First-principles data

(11-23)-oriented hexagonal Cs6K7 surface (P63/mmc) / r2SCAN+rVV10 / surface energy σ: 0.13 J m-2